Calculated properties

formula; space group; case; method; remark; result
La2PtNi4Sb3; C222, No. 21; -; DFT-r2SCAN; -; density of states N(E) averaged over approximately EF ± 0.4 eV 0.713 states/eV per atom
ZrCuGa; Pnma; (100) surface, 12.9 Å film; r²SCAN+SOC; -; density of states N(E) averaged over approximately EF ± 0.2 eV 0.757 states/eV per atom
TaRhNiZn; I-4m2; (100) surface, 5.8 Å film; PET-OMat-S (machine-learned potential); -; γ_surf 2.11 J m⁻²
Ca2Zn3Al(010); Cm, No. 8; film thickness 4.5 Å; DFT-HSE06; -; density of states N(E) averaged over approximately EF ± 0.2 eV 0.504 states/eV per atom
Ca8Mg2Rh; C2/m; (001) surface, 6.7 Å film; PET-MAD-S 1.6 (machine-learned potential); -; γ_surf 0.52 J m⁻²
Li2ReBr6; P-31m, No. 162; -; DFT-PBEsol; "not the ground state; doubtful"; effective mass of electrons 1.85 m₀
CoTi2Se4; C2/m, No. 12; -; optB88-vdW; -; calculated E_gap 0.00 eV
CuGaSi2O6; R3; neutral Cu-on-Si antisite (site 1 of 2), 40-atom cell, from the pure elements; PBEsol+D3(BJ); doubtful: it includes the strain energy of another functional's geometry; ΔEf 5.05 eV